First-principles data

At the r2SCAN+SOC level, Al2La8Ge(010) surface (space group C2/m) (t_film = 7.8 Å) (remark: doubtful: it includes the strain energy of another functional's geometry) shows a γ_surf of 0.84 J m⁻².
According to PBEsol+SOC, Pt3U(0001) surface (space group P6_3/mmc) (t_film = 9.9 Å) (remark: doubtful) has a γ_surf of 1.51 J m⁻².
At the r²SCAN level, AuPd4Nb5(110) surface (space group P4/mmm) (t_film = 5.9 Å) shows a γ_surf of 2.15 J m⁻².
According to GGA-PBEsol, half-Heusler NiScSb(110) surface (t_film = 8.5 Å) has a γ_surf of 1.59 J m⁻².